an O vacancy with added 2 F near the interface of amorphous SiO2 on amorphous InGaZnO4, 2.2 Å into the amorphous InGaZnO4 from interface 2 / HSE06 (remark: one site in one model; the defect moves or rebonds away from this site; an unsure charge correction; a lower structure may be missing; not checked against measurements) / binding energy relative to 2 separated F interstitials 5.1 Å deep in amorphous InGaZnO4 (positive for binding), with the Fermi level at the a-InGaZnO4 VBM 2.21 eV / binding energy, positive = bound, referenced to 2 separate F interstitial atoms 5.1 Å into the amorphous InGaZnO4, at EF = E_mid(a-InGaZnO4) 2.21 eV